## Cs2AgBiBr6 [Fm-3m, No. 225]
HSE06 results
formation energy: -1.29 eV/atom

## GeRu2O6 [P-31m]
SCAN results
remark: doubtful: it includes the strain energy of another functional's geometry
formation energy: -1.27 eV/atom

## BeAu2SiS4 [I-4, No. 82]
PBEsol results
formation energy: -0.42 eV/atom

## CrN2 [P-6m2, No. 187]
WC results
formation energy: -0.53 eV/atom

## CaAuCd3 [I4mm, No. 107]
PET-OMat-S (machine-learned potential) results
formation energy: -0.36 eV/atom

## Ba2CrVSO5 [I4mm, No. 107]
HSE06 results
remark: not the ground state
formation energy: -2.26 eV/atom

## Nb3Al5 [Fmm2, No. 42]
MACE-MPA-0 (machine-learned potential) results
formation energy: -0.20 eV/atom

## Sr2PbS3 [P-3m1, No. 164]
HSE06 results
remark: doubtful: it includes the strain energy of another functional's geometry
formation energy: -1.71 eV/atom

## AlGaV2O8 [C2/m]
WC results
remark: doubtful: it includes the strain energy of another functional's geometry
formation energy: -2.55 eV/atom

## Ru3IrNi2 [P3m1]
r2SCAN results
formation energy: 0.08 eV/atom

## ScGeSe3 [R-3, No. 148]
PET-OMAD-S+D3(BJ) (machine-learned potential) results
formation energy: -0.95 eV/atom

## LaLuPt2 [Amm2, No. 38]
HSE06 results
formation energy: -1.32 eV/atom

## Cd2Mg3ZnS6 [Cm, No. 8]
PBEsol results
formation energy: -1.06 eV/atom

## BaSrAgAuO4 [P-1, No. 2]
r2SCAN+D4 results
formation energy: -1.63 eV/atom

## Sc3Rh2 [P-3m1, No. 164]
mBEEF results
formation energy: -0.84 eV/atom

## PbS2 [I4/mcm, No. 140]
r2SCAN+SOC results
formation energy: -0.35 eV/atom